DFT results

## α-cristobalite SiO2(101) with 4.9 single silanols per nm², band of the skeletal bend at CH bonded to two C and Ir (mixed with the rock of CH2 bonded to two C; the highest in wavenumber of 4 such; one mode per cell) at the reacting site after the step O-H* + Ir(MeCp)(chd) → O-Ir(chd)* + MeCpH (chd = 1,3-cyclohexadiene), 1.6 nm² cell
rev-vdW-DF2 results
remark: not checked against measurements; the product may have lower forms
infrared band strength per cell for out-of-plane polarisation: 0.0 km/mol

## HfO2 in Pca21, no. 29, complex of a Sc substitutional on Hf and a Ti substitutional on Hf, charge 0, spin 1/2, about C1 symmetry, nucleus: Sc with 7 O at 2.05 to 2.38 Å, part of the defect, 2.38 Å from the atom with the most spin
r2SCAN on HSE06 geometries results
remark: a lower, rearranged state exists; the electron may be partly the host's own
atomic spin population (Voronoi partitioning): -0.006 electrons